First-principles data

Calculations on tetragonal HfZrO4 (space group #119) with PBE yield a cell volume per atom of 14 Å³ per atom.
With PBE, we obtain for tetragonal SnV2CGe2 (space group #119) (remark: doubtful: it includes the strain energy of another functional's geometry) an E_f of 0.3 eV atom⁻¹.